Calculated properties

At the rev-vdW-DF2//r2SCAN+rVV10 level, the reaction Si-H* + RuCp2 → Si-Ru(C5H5)* + CpH (RuCp2 = bis(cyclopentadienyl)ruthenium) on Si(100)-(2×1):H with one H per dimer atom (lateral cell area: 1.18 nm²) (remark: r2SCAN+rVV10 missed its lab check on barriers) shows an activation energy from the adsorbed state of 1.72 eV and an apparent barrier (transition state vs. separated reactants) of 1.19 eV. At the rev-vdW-DF2//r2SCAN+rVV10 level, the reaction [C6H5N]H* + Mo(NtBu)2(NMe2)2 → [C6H5N]Mo(NtBu)2(NMe2)* + HNMe2 (Mo(NtBu)2(NMe2)2 = bis(tert-butylimido)bis(dimethylamido)molybdenum) at a full inhibitor layer of aniline (bound by aniline + OH* → C6H6N* + H2O; 4.5 per nm²), less one molecule per cell, on amorphous Al2O3 with 7.2 OH per nm² (1.11 nm² cell) (remark: not checked against measurements; crowded by its periodic images; one patch of a glass that a learned potential made; the slab has a lower form) shows an activation energy from the adsorbed state of 2.85 eV. According to rev-vdW-DF2//r2SCAN+rVV10, the reaction O-H* + Mo(C6H6)2 → O-Mo(C6H6)(C6H6·H)* on beta-Si3N4 (0001) with 6.0 OH and 6.0 NH groups per nm² (lateral cell area: 1.50 nm²) (remark: r2SCAN+rVV10 missed its lab check on barriers; a lower path may exist; the slab has a lower form) has an activation energy from the adsorbed state of 1.46 eV. At the r2SCAN+rVV10 level, the reaction Si-CH3 + NH3 → Si-NH2 + CH4 of one molecule with one Si-CH3 bond in non-crystalline SiC hydrogenated to 42 at.% H (cell formula Si40C44H60) (at the bond site of the lowest-energy saddle point identified) (remark: barely checked against measurements; the glass is a bond-switching model; probably about 0.2 eV too low, to judge by coupled cluster on molecules) shows a reaction barrier measured from the molecule's most stable state beside the bond of 1.98 eV. According to ωB97M-V//r2SCAN+rVV10, the reaction O-H* + O-Mg(C5H5)* → (O)2Mg* + CpH (later ligand exchange; following O-H* + MgCp2 → O-Mg(C5H5)* + CpH; the grafted Mg is bonded to one O and two OH of the surface) on MgO(111) hydroxylated to 13.1 bridging OH per nm² (0.91 nm² slab cell) (remark: r2SCAN+rVV10 missed its lab check on barriers; no saddle was found) has a forward activation energy of 2.68 eV. According to RPBE//r2SCAN+rVV10, the reaction SiH3(NiPr2) → SiH3* + NiPr2* (dissociative adsorption) on Ru(0001) with an ordered (2×2) adlayer of hcp-site O at θ = 1/4 (1.01 nm² slab cell) (remark: r2SCAN+rVV10 missed its lab check on barriers; a barrierless path may exist) has an activation barrier relative to the adsorbed state of 1.61 eV and an apparent activation energy (TS relative to the separated reactants) of 1.47 eV. According to r2SCAN+rVV10, the reaction Si2H6(g) → SiH3* + SiH3* (dissociative adsorption; the two halves go to neighbouring atoms of two dimers in one row) at whichever two nearby dimer atoms give the lowest path (bare Ge and bare Ge) on clean Si(001)-2×1, with its top two layers of Ge (2.36 nm² cell) (remark: this method missed its lab check on barriers) has an activation barrier relative to the adsorbed state of 0.90 eV, an apparent activation energy (TS relative to the separated reactants) of 0.35 eV, an activation energy for the back reaction of 2.05 eV and an Ea,overall (largest energy increase from any state to a later one) of 0.90 eV. According to r2SCAN+rVV10, the etch step (*O)3SiCl + H2O(g) → (*O)3Si(OH) + HCl(g) (H2O replacing Cl) on α-cristobalite SiO2(101) with 4.9 Cl per nm² (1.63 nm² cell) (remark: this method missed its lab check on barriers; a higher saddle may lie on the way) has an activation barrier relative to the adsorbed state of 0.85 eV, an energy of the transition state relative to the isolated reactants of 0.55 eV, a backward barrier from the adsorbed product state of 1.01 eV and an overall barrier including desorption (largest rise from any state to a later one) of 0.85 eV. According to rev-vdW-DF2//r2SCAN+rVV10, the etch step *AlF2 + HCl(g) → *AlF2-Cl + H (on 1 N) (HCl splitting its H-Cl bond) on AlN(0001), with three F for every four top Al atoms (lateral cell area of 1.00 nm²) (remark: not checked against measurements; a higher saddle may lie on the way; a lower path may exist; the polar slab has an unscreened field; the saddle covers only a later part of the step) has an activation barrier relative to the adsorbed state of 1.35 eV and an energy of the transition state relative to the isolated reactants of 0.27 eV. According to rev-vdW-DF2//r2SCAN+rVV10, the reaction C2F3O* → CF3* + CO* at a full inhibitor layer of CF3COOH (bound by CF3COOH → C2OF3* + O* + ½ H2; 3.9 per nm²) on Mo (110), bare (lateral cell area: 1.54 nm²) (remark: r2SCAN+rVV10 missed its lab check on layers' densities and losses) has a barrier height of 1.80 eV. According to optB88-vdW//r2SCAN+rVV10, the reaction [C6H5N]H* + Hf(NMe2)4 → [C6H5N]Hf(NMe2)3* + HNMe2 (Hf(NMe2)4 = tetrakis(dimethylamido)hafnium) at a full inhibitor layer of aniline (bound by aniline → C6H6N* + H*; 4.5 per nm²), less one molecule per cell, on clean C54-TiSi2(001) (lateral cell area: 1.57 nm²) (remark: not checked against measurements; the slab has a lower form) has an activation energy from the adsorbed state of 1.90 eV. At the r2SCAN+rVV10 level, the reaction Ru(chd)(CO)3 → C9H7O3Ru* + H* (by C-H scission, on the surface's metal atoms; Ru(chd)(CO)3 = tricarbonyl(1,3-cyclohexadiene)ruthenium) on bare TiN(100) (1.16 nm² cell) (remark: this method missed its lab check on barriers; a higher saddle may lie on the way) shows an activation energy from the adsorbed state of 1.26 eV and an apparent barrier (transition state vs. separated reactants) of -0.35 eV. According to r2SCAN+rVV10, the reaction C2F3O2* → CF3* + CO2 at a full inhibitor layer of CF3COOH (bound by CF3COOH → C2O2F3* + ½ H2; 6.1 per nm²) on Cu (111), bare (lateral cell area: 1.48 nm²) (remark: this method missed its lab check on layers' densities and losses; other bonds change too) has a barrier height of 2.68 eV and an energy of reaction to the separated products of 1.24 eV. At the r2SCAN+rVV10 level, the reaction N-H* + Si3H8 → N-SiH(SiH3)2* + H2 on a-Si2N2O surface with 1.7 NH2 nm⁻², 3.4 OH nm⁻² and 3.4 NH nm⁻² (lateral cell area: 1.18 nm²) (remark: this method missed its lab check on barriers; its edge-sharing tetrahedra may be unusually reactive; one patch of a glass that a learned potential made; the slab has a lower form) shows an activation energy from the adsorbed state of 1.65 eV and an apparent barrier (transition state vs. separated reactants) of 1.07 eV. At the ωB97M-V//r2SCAN+rVV10 level, the reaction O-Hf(NEtMe)3* + H2O → O-Hf(NEtMe)2(OH)* + HNEtMe (co-reactant's ligand exchange; following O-H* + Hf(NEtMe)4 → O-Hf(NEtMe)3* + HNEtMe; the grafted Hf is bonded to two O of the surface) on monoclinic HfO2(-111) with hydroxyl coverages of 2.3 OH/nm² (terminal) and 2.3 OH/nm² (bridging) (1.31 nm² slab cell) (remark: r2SCAN+rVV10 missed its lab check on barriers; a higher saddle may lie on the way; the barrier may be largely the molecule's release from another site) shows an activation barrier relative to the adsorbed state of 1.31 eV, an apparent activation energy (TS relative to the separated reactants) of -0.02 eV and a backward barrier from the adsorbed products of 0.76 eV. According to HSE06-D3(BJ)//r2SCAN+rVV10, the reaction HfCl3* → HfCl2* + Cl* (further dissociation; following HfCl4 → HfCl3* + Cl*; the grafted Hf is bonded to three O of the surface) on bare a-InGaZnO4 (periodic cell with a 1.16 nm² cross section) (remark: not checked against measurements; one patch of a glass that a learned potential made; other bonds change too) has an activation energy Ea of 0.27 eV and a backward energy barrier of 0.01 eV.